B at the Σ9 symmetric tilt GB in bcc Mo with boundary plane (114) and tilt axis [1-10], segregant areal density 1.19 nm^-2 by RPBE (remark: the same calculation in r2SCAN missed its lab check) → segregation energy from its most stable site in bulk Mo (negative if bound) (most stable site) -3.19 eV